We ran DD-PBE0 on HSE06 geometries on B on Mg's site next to Li on Mg's site in MgO [Fm-3m] (charge +1, spin 1/2, about Cs symmetry, nucleus: Mg with 6 O at 2.04 to 2.14 Å, 2.14 Å from the atom with the most spin, mean of 2 alike) (remark: HSE06, which gave the structure, may spread the hole too far) and found that its magnesium-25 quadrupole coupling constant eQV_zz/h is 3.98 MHz and its local spin population from Voronoi analysis is -0.005 electrons.